Computed values

We ran DFT-r2SCAN on a Zn-for-Mo substitution (site 1 of 2) in MoN (molybdenum mononitride) (P63/mmc) (6.25% Zn doping) and found that its density of states within about 0.4 eV of the Fermi level is 0.354 states/eV per atom.
We ran EAM (force field) on Cu3Ni2 (C2/m) and found that its volume is 11.5 Å³ per atom.
We ran DFT-HSE06 on the (001) surface plane of RuAsTe (P21/c) (11.7-Å-thick slab) and found that its theoretical band gap is 0.00 eV.
We ran r2SCAN+D3(BJ) on Zn2BaO3 (Immm) and found that its mean electronic relative permittivity is 4.361 and its long-wavelength refractive index (mean over directions) is 2.088.